Simulation summary

amorphous Ta2O5 with 4.7 OH per nm², reaction O-H* + Ru(tmm)(CO)3 → O-Ru(CO)3(tmm·H)* (Ru(tmm)(CO)3 = tricarbonyl(trimethylenemethane)ruthenium) at a full inhibitor layer of ethanol (bound by EtOH + OH* → C2H5O* + H2O; 4.7 per nm²), less one molecule per cell,, 1.27 nm² cell by ωB97M-V//r2SCAN+rVV10 (remark: not checked against measurements; one patch of a glass that a learned potential made; the slab has a lower form) => transition-state energy relative to the separated reactants 0.57 eV, ΔE‡ (from the adsorbed state) 1.29 eV, TS energy on the inhibited surface relative to that on the uninhibited surface, each at its best site 0.33 eV, ΔE, separated reactants → adsorbed products -0.89 eV
trigonal Te (space group P3121), interstitial C by r2SCAN+rVV10 (remark: the spin is unsure; a lower state may be missing) => local magnetic moment on the C atom in charge state -1, within its PAW sphere 0.28 Bohr magnetons
CoSi (space group P213), free-standing 0.42 nm diameter [110] nanowire, 8 atoms per repeat, as Co4Si4 by PBEsol on rescaled r2SCAN geometries (remark: partly reconstructed from the ideal cut) => electronic density of states at the Fermi energy, N(EF) 0.850 states/(eV atom)
interstitially dissolved hydrogen just under the stepped (10-15) face of ruthenium, 1.0 H atoms/nm², lowest-energy site 2.15–4.3 Å below the surface by BEEF-vdW on rescaled rev-vdW-DF2 geometries (remark: the same calculation in rev-vdW-DF2 missed its lab check on pure metals) => absorption energy of H relative to ½ H2(g) (negative = exothermic) 0.50 eV, energy relative to adsorbed H 0.97 eV
amorphous SiO2 with 4.1 OH/nm², reaction O-[C5H13O2Si]* + MoCl5 → O-MoCl4* + [C5H13O2Si]Cl at a full inhibitor layer of trimethoxy(propyl)silane (bound by Si(nPr)(OMe)3 + H* → SiC5H13O2* + CH4O; 2.8 per nm²), less one molecule per cell,, A = 1.45 nm², P = 10 Pa by transition-state theory on r2SCAN+rVV10 (remark: not checked against measurements; one patch of a glass that a learned potential made; the slab has a lower form; with estimated vibrations) => log10(net TOF / s⁻¹) at 250 °C, without competing reactions -14.1, log10(net TOF / s⁻¹) at 400 °C, without competing reactions -11.2, log10(net TOF / s⁻¹) at 550 °C, without competing reactions -9.3
an O vacancy near the interface of amorphous HfO2 on amorphous In3GaZn2O8, 6.4 Å into the amorphous In3GaZn2O8 from interface 1 by r2SCAN (remark: one site in one model; one charge is only metastable; the glass itself may hold the carrier; a lower structure may be missing; the same calculation in HSE06 missed its lab check) => (+2/0) charge transition level above the VBM of amorphous In3GaZn2O8 1.85 eV
gaseous PtI2, 10 Pa diluted in 100 Pa N2 by unimolecular rate theory on PBE0-D3(BJ) (remark: the same calculation in ωB97M-V missed its lab check on main-group rates; spin-orbit coupling is treated only roughly) => log10(k_max / s⁻¹) for total one-step unimolecular decomposition at 100 °C, with k_max an upper bound -22.9, log10(k_max / s⁻¹) for total one-step unimolecular decomposition at 200 °C, with k_max an upper bound -15.9, log10(k_max / s⁻¹) for total one-step unimolecular decomposition at 300 °C, with k_max an upper bound -11.4, log10(k_max / s⁻¹) for total one-step unimolecular decomposition at 400 °C, with k_max an upper bound -8.3, T at which k_uni,max = 0.01 s⁻¹ (upper bound, all one-step unimolecular decomposition channels) 780 °C
elementary step CH2OH* → CH2* + OH* over the Si termination of hexagonal MoSi2(10-11) by harmonic transition-state theory on RPBE//rev-vdW-DF2 => log10 of the backward rate constant in site⁻¹ s⁻¹ at 300 °C and unit coverages -6.3